DFT results

1. Bi2 O5 Ti1 (Cmc2$_{1}$, orthorhombic), (100)-oriented surface: r2SCAN meta-GGA surface energy 0.75 J m⁻²
2. Al1 As1, (110)-oriented surface: r2SCAN meta-GGA IP 5.61 eV [experiment: Al1 As1 (F-43m): ionisation energy 6 eV]
3. Ge2 S6 Sr7 (Fmm2, orthorhombic): r2SCAN meta-GGA net magnetization 0.00 μB per atom
4. Al7 Ti3 (C2/m, monoclinic): r2SCAN meta-GGA calculated energy gap 0.00 eV
5. Al7 Ga2 Mn8 Sn1 (Cmcm, orthorhombic): r2SCAN meta-GGA V/N 15.1 Å³ per atom
6. BiTi6S13Cl (P1): HSE06+D3 ΔH$_{f}$ -1.31 eV/atom
7. Nb2 S3 (P$\bar{3}$1m, trigonal): DFT (PBEsol) V/N 17.2 Å³ per atom
8. BaBeO2 (I-42d): r2SCAN meta-GGA V/N 12.6 Å³ per atom
9. Ga4SbAs3 (P3m1), (10-16) surface: r2SCAN+rVV10 surface energy 0.80 J m⁻²
10. CsRh2Al9 (P6/mmm): r2SCAN meta-GGA ρ$_{calc}$ 4.12 g/cc, decomposition energy (negative if stable) 23 meV/atom, E$_{coh}$ 4.11 eV/atom, DOS at the Fermi level 0.25 per eV per atom
11. As2 La1 Li3 (R$\bar{3}$m, rhombohedral), (0001)-oriented surface: r2SCAN meta-GGA IP 3.00 eV
12. Ag8 Eu1 Ga8 Hg15 S32 (P$\bar{4}$, tetragonal): r2SCAN meta-GGA (remark: the magnetic order is undecided) highest magnetic moment on any atom 6.68 μB, μ$_{0M}$ 0.05 T, energetic preference for ferromagnetism over the lowest-lying alternative ordering -1 meV per magnetic atom
13. Ni1 Pd2 Tc3 (Pmmn, orthorhombic): r2SCAN meta-GGA calculated energy gap 0.00 eV
14. Ni1 Sb1 Zn1 (F$\bar{4}$3m, cubic): r2SCAN meta-GGA V/N 17.0 Å³ per atom
15. SmIr2Si2 (I4/mmm): r2SCAN meta-GGA ΔH$_{f}$ -1.17 eV/atom
16. Nb1 O2 (P2$_{1}$/c, monoclinic): r2SCAN meta-GGA ΔH$_{f}$ -2.79 eV/atom [experiment: Nb1 O2 (I41/a): formation enthalpy -799.3 kJ/mol (298 K)]
17. LaYRu4Si4 (P4/mmm): r2SCAN meta-GGA modulus of elasticity in shear 83 GPa, elastic modulus (E) 208 GPa
18. Cd4 Cl12 Cs1 Rb3 (Pm, monoclinic), (011)-oriented surface: r2SCAN+rVV10 surface energy 0.39 J m⁻²
19. C1 Ca1 N2 (P6$_{3}$/mmc, hexagonal): r2SCAN+rVV10 ρ$_{calc}$ 2.32 g/cc, decomposition energy (negative if stable) -448 meV/atom, E$_{coh}$ 5.93 eV/atom [experiment: C1 Ca1 N2 (hexagonal, R-3m): density 2.29 g/cm³ (298 K)]
20. Zr7RhInAl (P4/mmm): r2SCAN meta-GGA ΔH$_{f}$ -0.39 eV/atom
21. CaThSi2 (C2/c), (22-1) surface: r2SCAN meta-GGA WF 3.34 eV
22. O4 Ta1 Ti1 (I4$_{1}$md, tetragonal), (100)-oriented surface: r2SCAN meta-GGA r2SCAN E$_{ads}$(CH$_{4}$, molecular) -0.24 eV
23. ThSnSe3 (Cmcm): r2SCAN+rVV10 ΔH$_{f}$ -1.33 eV/atom
24. Al1 Bi1 O6 Pb1 Ti1 (R3m, rhombohedral), Li$_\text{i}$ defect: r2SCAN, against HSE06's band edges depth of the donor charge transition level from the CBM 0.72 eV, ionization energy of the deepest defect level, measured from the nearer band edge 0.72 eV